Computed values

Zr₅NbC₅ (C2/m) was studied in r²SCAN, where its average distance from C to its 6 nearest neighbors equals 2.321 Å. Zr₄V₈W₄C₅N₃ (Fmm2) was studied in r²SCAN, where its average distance from C to its 6 nearest neighbors equals 2.197 Å. Within r²SCAN, Ti₂V₂SiC₂ (C2/m) is found to have an average distance from C to its 6 nearest neighbors of 2.071 Å and an average distance from Si to its 6 nearest neighbors of 2.531 Å. Within r²SCAN, Ti6SiC2N2 (C2/m) is found to have an average distance from C to its 6 nearest neighbors of 2.177 Å and an average distance from Si to its 6 nearest neighbors of 2.386 Å.